First-principles data

Pb3SnSe2S2 in Pmm2, 1 + 1 superlattice / r2SCAN (remark: doubtful) / hole eff. mass (directional harmonic avg.) 0.152 mₑ
Ni2GaSnAl in P2/c, 2 + 2 superlattice / HSE06 / formation enthalpy -0.43 eV atom⁻¹
RbKBa2P2 in P-4m2, 2 + 2 superlattice / PBEsol / computed VBM–CBM gap 1.02 eV
HfZrTeSe in Pm, 1 + 1 superlattice / LAK (remark: doubtful: it includes the strain energy of another functional's geometry) / formation enthalpy -0.89 eV atom⁻¹
chromium thiochloride, atomically thin sheet, two layers, turned 180°, Cl over Cr / rVV10 / highest spin magnetic moment among all atomic sites 2.827 μ_B / adhesion energy between the two layers 0.300 J m⁻²
HfTiBr6 in P-31m / r2SCAN+D3(BJ) / DOS near EF (about ±0.4 eV) 0.411 states/eV per atom
Sc2Al in P6_3/mmc / r2SCAN / DOS near EF (about ±0.4 eV) 1.038 states/eV per atom
Ir2CoNi in I-4m2 / PBEsol+DMFT / largest long-lived d-shell local moment in the paramagnetic state 0.388 μ_B / maximum instantaneous local moment of a d shell 1.536 μ_B / quasiparticle mass renormalisation 1.409